Calculations on FeCo2Pd in P-6m2 with PET-OMat-S (machine-learned potential) yield a lowest optical phonon frequency at Γ (imaginary shown as negative) of 74.73 cm⁻¹.
With SevenNet-0 (machine-learned potential), we obtain for 2H-indium arsenide (ε_biax = -1% in the (0001) plane) a lowest optical phonon frequency at Γ (imaginary shown as negative) of 42.54 cm⁻¹.
With DFT-PBE, we obtain for InGaP2 in P3m1 a lowest optical phonon frequency at Γ (imaginary shown as negative) of 61.98 cm⁻¹.
With RPBE, we obtain for MgZnO2 in P3m1 (+2.4% (0001) biaxial strain, out-of-plane dimension fixed) a lowest optical phonon frequency at Γ (imaginary shown as negative) of 137.3 cm⁻¹.
With PET-OMAD-S (machine-learned potential), we obtain for Ta4GeC3 in P-43m (uniaxial [001] strain of +0.5%) a lowest optical phonon frequency at Γ (imaginary shown as negative) of 62.90 cm⁻¹.
Calculations on Cu12Sn3Sb in Pmm2 with PET-OMat-S (machine-learned potential) yield a lowest optical phonon frequency at Γ (imaginary shown as negative) of 69.38 cm⁻¹.
Calculations on Hf2PtZn in P4mm with MACE-MPA-0 (machine-learned potential) yield a lowest optical phonon frequency at Γ (imaginary shown as negative) of 84.95 cm⁻¹.
Calculations on Pb2ZrHfO6 in Cm (at the lattice parameters of Pb2ZrTiO6) with DFT-PBE yield a lowest optical phonon frequency at Γ (imaginary shown as negative) of 28.36 cm⁻¹, a mean high-frequency relative permittivity of 5.957 and a long-wavelength index of refraction (isotropic average) of 2.441.
Calculations on L10 NiZn in P4/mmm (-2.4% biaxial strain in the (001) plane, other dimensions held) with PET-OMAD-S (machine-learned potential) yield a lowest optical phonon frequency at Γ (imaginary shown as negative) of 236.1 cm⁻¹.
Calculations on InAlPSb in Pmm2 (ε_biax = +2% in the (001) plane) with DFT-r2SCAN yield a lowest optical phonon frequency at Γ (imaginary shown as negative) of 70.82 cm⁻¹.
Calculations on Pb2SnTiO6 in Amm2 with DFT-PBE yield a lowest optical phonon frequency at Γ (imaginary shown as negative) of 34.04 cm⁻¹, a mean high-frequency relative permittivity of 6.260 and a long-wavelength index of refraction (isotropic average) of 2.502.
With DFT-PBE, we obtain for Mg7Zr in Fm-3m a lowest optical phonon frequency at Γ (imaginary shown as negative) of 88.72 cm⁻¹.